When Zr2TiNi3PdAs4 (Pm) is calculated with r2SCAN with spin–orbit coupling (remark: The undoped crystal's own electrons and holes change the coefficient by 10 μV/K or more up to 10²⁰ per cm³ at 300 K, up to 10²¹ at 600 K and up to 10²¹ at 900 K, and the second set's often at heavier doping and lower temperature too. Those values, of which some even have their sign reversed, hang on the overlap, and on giving electrons and holes the same relaxation time. r2SCAN can close a real gap. HSE06 gives these bands no gap), the intrinsic conductivity per unit relaxation time (σ/τ) along the best-conducting principal axis at room temperature is 25 ×10¹⁸ per Ω m s, the intrinsic conductivity per unit relaxation time (σ/τ) along the best-conducting principal axis at T = 600 K is 31 ×10¹⁸ per Ω m s, the intrinsic conductivity per unit relaxation time (σ/τ) along the best-conducting principal axis at T = 900 K is 37 ×10¹⁸ per Ω m s, the second-largest principal value of intrinsic σ/τ at room temperature is 15 ×10¹⁸ per Ω m s, the second-largest principal value of intrinsic σ/τ at 600 K is 19 ×10¹⁸ per Ω m s and the second-largest principal value of intrinsic σ/τ at 900 K is 22 ×10¹⁸ per Ω m s. When Mg3VO4 (Cmmm) is calculated with r2SCAN+U (remark: without LO-TO splitting), the highest Γ-point phonon frequency is 601 cm^-1.